DFT results

DyWC2 in Pnma
functional: r²SCAN
avg. Im ε_inter for λ from 800 to 2500 nm: 26

Ta4Nb5In in P4/mmm
functional: r²SCAN
interband ε_2 at 0.5 eV: 104
interband ε_2 at 0.75 eV: 70
interband ε_2 at 1 eV: 52
interband ε_2 at 1.25 eV: 36
interband ε_2 at 1.5 eV: 24
interband ε_2 at 2 eV: 18

BaCu9Sn4 in I4/mcm
functional: r²SCAN
worst-axis ρ_0λ: 51.5 ×10⁻¹⁶ Ω m²

Pb4Fe3O8Cl in P4/mmm
functional: r2SCAN+U shifted to the HSE06 gap
long-wavelength index of refraction: 2.44
ε_∞: 5.94
index of refraction at 589 nm: 2.57
long-wavelength birefringence: 0.022
birefringence at a wavelength of 589 nm: 0.028
V-number: 13

Bi2MnTiO6 in R3
functional: r2SCAN+U
modulus of elasticity in shear: 26.5 GPa
tensile modulus: 72.7 GPa
Poisson ratio: 0.37
volumetric mass density: 7.77 g/cm³
bulk modulus B: 86.9 GPa
universal elastic anisotropy index: 7.1

LaMn10Si2 in C2
functional: r²SCAN
Mn–Mn nearest-neighbor distance: 2.48 angstrom
distance between the nearest manganese and silicon atoms: 2.49 angstrom
distance between the nearest lanthanum and manganese atoms: 3.05 angstrom

CoRhPd in Cmcm
functional: r²SCAN
Co 3d PDOS per atom integrated over occupied states: 7.6
cobalt 3d band centre (filled states only, Fermi level at zero): -3.01 eV
Rh 4d PDOS per atom integrated over occupied states: 8.3
rhodium 4d band centre (filled states only, Fermi level at zero): -2.71 eV
Pd 4d PDOS per atom integrated over occupied states: 9.3
palladium 4d band centre (filled states only, Fermi level at zero): -2.83 eV

BeBrCl in Ima2
functional: HSE06
computed smallest direct band-gap energy E_g,dir: 7.07 eV
bandgap calculated with spin–orbit coupling (SOC): 7.01 eV

TlPbFeF6 in P3
functional: r2SCAN+U
ΔH_f: -2.46 eV atom⁻¹

Ca2RhC2 in P-3m1
functional: r²SCAN
Rh 4d PDOS per atom integrated over occupied states: 8.6
rhodium 4d band centre (filled states only, Fermi level at zero): -2.91 eV
C 2p PDOS per atom integrated over occupied states: 3.4
carbon 2p band centre (filled states only, Fermi level at zero): -5.67 eV

TlAgMg2S4 in I-42m
functional: r²SCAN
ab-plane hole mass: 1.1 m_0
hole effective mass along c: 2.1 m_0

La3Hf in I4/mmm
functional: r²SCAN
11 component of the elastic stiffness tensor in Voigt notation: 54.5 GPa
12 component of the elastic stiffness tensor in Voigt notation: 22.8 GPa
13 component of the elastic stiffness tensor in Voigt notation: 29.0 GPa
33 component of the elastic stiffness tensor in Voigt notation: 58.9 GPa
44 component of the elastic stiffness tensor in Voigt notation: 28.8 GPa
66 component of the elastic stiffness tensor in Voigt notation: 25.9 GPa